At the hybrid DFT (HSE06) level, a Ge dangling bond back-bonded to three Ge atoms near the Al2O3/Ge(001) interface (0.7 Å into the Ge from interface 1, the upper (001) face of Ge against Al2O3, total charge +1, reaction: Ge-H → bare Ge + H in a nearby bond) (remark: one path at one site in one model; the bonds that change differ from those named; an end point may not be fully relaxed; the path dips below its start; not checked against measurements) shows an energy of the initial state relative to the neutral passivated site alone and a hole at the valence edge of Ge of 0.50 eV.